* Ga2AsPS6Se2 [P1, No. 1]: HSE06 (remark: doubtful: it includes the strain energy of another functional's geometry) energy of mixing from GaAsS3Se and GaPS3Se in the P1 structure 0.765 meV/atom